DFT results

We ran HSE06+D3(BJ) on a Mo vacancy near the interface of amorphous HfO2 on monolayer MoS2 (3.0 Å into the monolayer MoS2 from interface 1, at a site bonded to 6 S) (remark: one site in one model; a metastable level; the carrier is trapped on other atoms nearby; not converged with the cell's size; this method missed its lab check) and found that its CTL (-1/-2) referenced to the VBM of single-layer MoS2 is 1.47 eV, its (-1/-2) thermodynamic charge transition level referenced to the conduction-band minimum of monolayer MoS2, positive downward is 0.65 eV, its -1/-2 CTL referenced to the VBM of amorphous HfO2 is 2.29 eV and its E_c − E(-1/-2), amorphous HfO2 is 3.27 eV. When molybdenum on the aluminum site near the a-Al2O3/1L-MoS2 interface (4-coordinated site (all O) in amorphous Al2O3, 2.0 Å away from interface 1) is calculated with HSE06+D3(BJ) (remark: one site in one model; the glass itself may hold the carrier; includes a wider rearrangement of the stack; the defect moves or rebonds away from this site; not converged with the cell's size; an unsure charge correction; this method missed its lab check), the CTL (+3/+2) referenced to the VBM of single-layer MoS2 is 0.40 eV, the (+3/+2) thermodynamic charge transition level referenced to the conduction-band minimum of monolayer MoS2, positive downward is 1.72 eV, the +3/+2 CTL referenced to the VBM of amorphous Al2O3 is 1.03 eV and the E_c − E(+3/+2), amorphous Al2O3 is 4.41 eV.